compound & system & theory & remark & energy of molecular adsorption, with negative values meaning bound [eV] \\
\hline
amorphous Si3N4 with 4.3 NH2 and 4.3 NH per nm² & bis(cyclopentadienyl)dimethylhafnium adsorbed on a full inhibitor layer of acetic acid (bound by AcOH + NH2* → C2H3O2* + NH3; 4.3 per nm²), less one molecule per cell,, 1.16 nm² cell & r2SCAN+rVV10 & not checked against measurements; one patch of a glass that a learned potential made; the slab has a lower form & -0.94 \\
bare (100) face of TiN & MoO2Br2 adsorbed on a full inhibitor layer of aniline (bound by aniline → C6H6N* + ½ H2; 4.5 per nm²), less one molecule per cell,, supercell area of 1.78 nm² & optB88-vdW//r2SCAN+rVV10 & not checked against measurements & -3.67 \\
bare (110) face of tungsten & HfCl4 adsorbed on a full inhibitor layer of trimethylamine (bound by NMe3 → C3H8N* + ½ H2; 3.4 per nm²), less one molecule per cell,, supercell area of 1.48 nm² & r2SCAN+rVV10 & not checked against measurements & -0.56 \\
amorphous SiO2 with 4.1 OH per nm² & tetrakis(tert-butoxo)hafnium adsorbed on a full inhibitor layer of trimethoxy(propyl)silane (bound by Si(nPr)(OMe)3 + H* → SiC5H13O2* + CH4O; 2.8 per nm²), less one molecule per cell,, 1.45 nm² cell & rev-vdW-DF2//r2SCAN+rVV10 & not checked against measurements; crowded by its periodic images; one patch of a glass that a learned potential made; the slab has a lower form & -0.89 \\